Computed values

At the r2SCAN+D3(BJ) level, tungsten vanadium molybdenum selenide (WV2MoSe8) [Cm, monoclinic] (remark: doubtful: it includes the strain energy of another functional's geometry) shows an enthalpy of mixing ΔH_mix from the Cm end members WV3Se8 and WMo3Se8 of 15.61 meV atom⁻¹.